Calculations on the F-Ba pair (F_i–Ba_Hf) in monoclinic hafnium(IV) oxide (q = 0, S = 1/2, approximately C1 symmetry) with PBEsol on HSE06 geometries (remark: a lower, rearranged state exists) yield a net spin on all the Ba atoms of 0.04 electrons, a net spin on all the F atoms of 0.00 electrons, a net spin on all the Hf atoms of -0.02 electrons and a net spin on all the O atoms of 0.98 electrons.